At the DFT-r2SCAN level, PbVO3 [P4mm] (spins alternating (110) planes) (remark: doubtful: it includes the strain energy of another functional's geometry) shows a ΔE with respect to the FM-initialized state of -19.87 meV per V atom.
At the DFT (LDA) level, HfS4V [P-6m2] (spin-paired calculation) (remark: doubtful: it includes the strain energy of another functional's geometry) shows a ΔE with respect to the FM-initialized state of -6.82 meV per V atom.